Calculated properties

The reaction O-H* + Hf(MeCp)2Me(OMe) → O-Hf(MeCp)2Me* + MeOH (Hf(MeCp)2Me(OMe) = methoxo(methyl)bis(methylcyclopentadienyl)hafnium) at a full inhibitor layer of butylphosphonic acid (bound by BuPO3H2 + OH* → PC4H10O3* + H2O; 3.3 per nm²), less one molecule per cell, on amorphous HfO2 with 6.7 OH per nm² (1.19 nm² cell, gas at 10 Pa) was studied in transition-state theory on HSE06-D3(BJ)//r2SCAN+rVV10 (remark: not checked against measurements; from a constrained structure, not a true saddle; one patch of a glass that a learned potential made; with estimated vibrations), where its decadic logarithm of the rate coefficient in s⁻¹ for reaction out of the adsorbed state at 250 °C equals 0.6.
breakdown of CHCHCHCHC already adsorbed on ruthenium (0001) into CHCHCHC* and CH* was studied in optB88-vdW//rev-vdW-DF2 (remark: the same calculation in rev-vdW-DF2 missed its lab check), where its Ea from the adsorbed reactant equals 1.13 eV.